Simulation summary

Neutral Va_Ga (site 1 of 3) in a sheet of GaSe (36-atom cell, Ga-rich) was studied in DFT (PBEsol), where its defect formation enthalpy ΔH_f equals 2.32 eV.

A neutral La vacancy in LaCu2Ge2 in I4/mmm (25-atom cell, from the pure elements) was studied in DFT (PBEsol), where its defect formation enthalpy ΔH_f equals 4.70 eV.

Within PET-OMat-S+D3(BJ) (machine-learned potential), a neutral Cu vacancy in Cu2ZnSnS4 in I-42m (32-atom cell, from the pure elements) is found to have a defect formation enthalpy ΔH_f of 0.58 eV.

Neutral Va_Cu in tetragonal Pt₂CuAl in No. 123 (32-atom cell, from the pure elements) was studied in DFT (PBEsol), where its defect formation enthalpy ΔH_f equals 1.38 eV.

Within optB88-vdW, a neutral W vacancy in 2H-WSe2 in P63/mmc (under +2.4% of biaxial strain in the (0001) plane, 24-atom cell, Se-rich) (remark: doubtful: it includes the strain energy of another functional's geometry) is found to have a defect formation enthalpy ΔH_f of 2.69 eV.

Neutral Liᵢ in monoclinic HfZr₂GeO₈ in No. 6 (24-atom cell, from the pure elements) was studied in DFT (PBE) (remark: doubtful: it includes the strain energy of another functional's geometry), where its defect formation enthalpy ΔH_f equals -0.49 eV.

Neutral Li_Zr in rhombohedral Li₂ZrRh₄Bi in No. 166 (32-atom cell, from the pure elements) was studied in PET-MAD-S 1.6 (machine-learned potential), where its defect formation enthalpy ΔH_f equals 2.80 eV.

Neutral Hᵢ in hexagonal WN in No. 194 (36-atom cell, N-rich) was studied in DFT (PBE) (remark: doubtful: it includes the strain energy of another functional's geometry), where its defect formation enthalpy ΔH_f equals 2.07 eV.